formula, symmetry, case, method, work function [eV], experiment
(01-13) SiC surface, "P-3m1, no. 164", -, r2SCAN meta-GGA, 5.27, "SiC (hexagonal, P63mc): work function 4.4 eV (300 K)"
(1 1 0) Ta3Ni4Si4 surface, "Immm, no. 71", no spin, r2SCAN meta-GGA, 4.84, -